At the MACE-MPA-0 (machine-learned potential) level, Pt5Rh3 (space group R-3m) shows a modulus of rigidity (Hill average) of 86.39 GPa, a modulus of elasticity (Hill average) of 232.3 GPa, an elastic stiffness constant C11 of 380.0 GPa, an elastic stiffness constant C12 of 192.8 GPa, an elastic stiffness constant C13 of 177.4 GPa and an elastic stiffness constant C33 of 390.9 GPa.
At the EAM (force field) level, CoFe₈Ni₃ (space group P2/m, monoclinic) shows a modulus of rigidity (Hill average) of 60.98 GPa, a modulus of elasticity (Hill average) of 162.2 GPa, a Poisson's ratio (Hill) of 0.330, a vL (polycrystal) of 5.432 km/s, a polycrystalline transverse sound velocity of 2.737 km/s and a Debye temperature from elastic wave velocities of 403.8 K.